Calculated properties

[r2SCAN] Li3AlAs2 [Ibam]: modulus of elasticity in shear = 18.3 GPa, elastic modulus (E) = 47.0 GPa, lateral contraction ratio ν = 0.28, crystallographic density Dx = 3.07 g/cm³, bulk modulus (K) = 35.7 GPa, universal anisotropy index A^U = 2.6 [observed: Li3AlAs2 (orthorhombic, Ibca): density = 3.048 g/cm³ (calculated from lattice parameters, X-ray)]
[r2SCAN] Mg₃Zn₄Al₂ [C2/m, no. 12]: modulus of elasticity in shear = 27.1 GPa, elastic modulus (E) = 71.0 GPa, lateral contraction ratio ν = 0.31, crystallographic density Dx = 4.14 g/cm³, bulk modulus (K) = 60.0 GPa, universal anisotropy index A^U = 0.67
[r2SCAN+rVV10] La8SnBi3Te4 [R-3m]: modulus of elasticity in shear = 30.4 GPa, elastic modulus (E) = 77.2 GPa, lateral contraction ratio ν = 0.27, crystallographic density Dx = 7.01 g/cm³, bulk modulus (K) = 55.5 GPa, universal anisotropy index A^U = 2.1
[r2SCAN+rVV10] CsK2Cu3As2 [R-3m]: modulus of elasticity in shear = 15.8 GPa, elastic modulus (E) = 40.2 GPa, lateral contraction ratio ν = 0.27, crystallographic density Dx = 4.53 g/cm³, bulk modulus (K) = 28.9 GPa, universal anisotropy index A^U = 1.0
[r2SCAN] NiCuSn₄ [P4/mmm, no. 123]: modulus of elasticity in shear = 23.9 GPa, elastic modulus (E) = 65.4 GPa, lateral contraction ratio ν = 0.37, crystallographic density Dx = 7.84 g/cm³, bulk modulus (K) = 82.3 GPa, universal anisotropy index A^U = 0.78
[r2SCAN+U] orthorhombic neodymium manganite: modulus of elasticity in shear = 68.9 GPa, elastic modulus (E) = 179 GPa, lateral contraction ratio ν = 0.30, crystallographic density Dx = 6.80 g/cm³, bulk modulus (K) = 141 GPa, universal anisotropy index A^U = 0.95
[r2SCAN] La₄O₄SeS₂ [Amm2, no. 38]: modulus of elasticity in shear = 35.2 GPa, elastic modulus (E) = 92.6 GPa, lateral contraction ratio ν = 0.32, crystallographic density Dx = 5.60 g/cm³, bulk modulus (K) = 82.9 GPa, universal anisotropy index A^U = 1.8
[r2SCAN] Sc3Pd2Al [P4/mmm]: modulus of elasticity in shear = 25.8 GPa, elastic modulus (E) = 71.0 GPa, lateral contraction ratio ν = 0.37, crystallographic density Dx = 5.63 g/cm³, bulk modulus (K) = 84.0 GPa, universal anisotropy index A^U = 14
[r2SCAN+rVV10] La3MnBi5 [P63/mcm]: modulus of elasticity in shear = 19.8 GPa, elastic modulus (E) = 53.1 GPa, lateral contraction ratio ν = 0.34, crystallographic density Dx = 9.41 g/cm³, bulk modulus (K) = 56.0 GPa, universal anisotropy index A^U = 0.28
[r2SCAN] SrFeAgP [P4/nmm, no. 129]: modulus of elasticity in shear = 25.8 GPa, elastic modulus (E) = 67.3 GPa, lateral contraction ratio ν = 0.31, crystallographic density Dx = 5.62 g/cm³, bulk modulus (K) = 56.7 GPa, universal anisotropy index A^U = 2.2
[r2SCAN+rVV10] C18H20MnN4O6S2 [P-1]: modulus of elasticity in shear = 8.5 GPa, elastic modulus (E) = 22.6 GPa, lateral contraction ratio ν = 0.33, crystallographic density Dx = 1.67 g/cm³, bulk modulus (K) = 16.0 GPa, universal anisotropy index A^U = 10
[r2SCAN] La₃Al₄Sn₂ [P6̄2m, no. 189]: modulus of elasticity in shear = 35.6 GPa, elastic modulus (E) = 89.8 GPa, lateral contraction ratio ν = 0.26, crystallographic density Dx = 5.53 g/cm³, bulk modulus (K) = 63.1 GPa, universal anisotropy index A^U = 0.77
[r2SCAN+rVV10] Ba2Te3O8 [C2/c]: modulus of elasticity in shear = 7.0 GPa, elastic modulus (E) = 18.2 GPa, lateral contraction ratio ν = 0.30, crystallographic density Dx = 4.14 g/cm³, bulk modulus (K) = 12.9 GPa, universal anisotropy index A^U = 2.5
[r2SCAN] Zn₂In₂O₅ [P6₃/mmc, no. 194]: modulus of elasticity in shear = 46.8 GPa, elastic modulus (E) = 127 GPa, lateral contraction ratio ν = 0.36, crystallographic density Dx = 6.30 g/cm³, bulk modulus (K) = 153 GPa, universal anisotropy index A^U = 0.45
[r2SCAN] LaMgPt₂Al₂ [P3̄m1, no. 164]: modulus of elasticity in shear = 31.5 GPa, elastic modulus (E) = 85.7 GPa, lateral contraction ratio ν = 0.36, crystallographic density Dx = 8.49 g/cm³, bulk modulus (K) = 100 GPa, universal anisotropy index A^U = 1.1
[r2SCAN] BaSr₂SnO₅ [Immm, no. 71]: modulus of elasticity in shear = 54.3 GPa, elastic modulus (E) = 140 GPa, lateral contraction ratio ν = 0.29, crystallographic density Dx = 5.85 g/cm³, bulk modulus (K) = 109 GPa, universal anisotropy index A^U = 0.91